First-principles data

## Rh₂B(010) surface (Pnma), 3.8 Å film
r2SCAN+D3(BJ) results
N(E) within ~0.2 eV of EF: 1.325 states/eV per atom

## Au₂AgAl (P4/mmm), neutral Ag_Au, 32-atom cell, from the pure elements
PET-OMat-S (machine-learned potential) results
E_form: 0.29 eV

## MgGa₅ (C2/m)
DFT-PBEsol results
shortest interatomic contact: 2.824 Å

## aluminum tetraoxycarbide (Cmc2₁), Nb_Al (site 3 of 3), 6.25% Nb
PBEsol+DMFT results
largest paramagnetic-state d-shell local moment at long times: 1.766 μ_B
maximum instantaneous local moment of a d shell: 2.139 μ_B

## SrMg₅S₆ (C2/m)
PET-OMAD-S (machine-learned potential) results
average volume per atom: 18.9 Å³/atom

## La₂PdAgGe₂ (P6̄m2), neutral V_La, 24-atom cell, from the pure elements
optB88-vdW results
remark: doubtful: it includes the strain energy of another functional's geometry
E_form: 4.21 eV

## MgCu6Al (P-6m2), neutral Al-on-Cu antisite (site 1 of 2), 24-atom cell
DFT-PBEsol results
remark: doubtful
N(E) within ~0.4 eV of EF: 0.323 states/eV per atom

## Al2PAs (P3m1), neutral P vacancy (site 2 of 4), 64-atom cell, from the pure elements
DFT-r2SCAN results
E_form: 4.57 eV